formula  system  method  remark  result
SiF3CH3 adsorbed on the Si-terminated (112) surface of tetragonal WSi2  -  r2SCAN+rVV10//rev-vdW-DF2  the same calculation in rev-vdW-DF2 missed its lab check on binding energies  Gibbs adsorption energy within the harmonic approximation at 200 °C and 10 Pa 0.80 eV; Gibbs adsorption energy within the harmonic approximation at 300 °C and 10 Pa 1.02 eV; Gibbs adsorption energy within the harmonic approximation at 400 °C and 10 Pa 1.24 eV
an extra Y atom in organosilicate glass (SiCOH) with two methyl groups to three Si  mean over cells' lowest sites  HSE06 on r2SCAN geometries  not checked against measurements; the glass is a bond-switching model  (+2/+1) CTL above the VBM 2.23 eV; (+1/0) CTL above the VBM 5.62 eV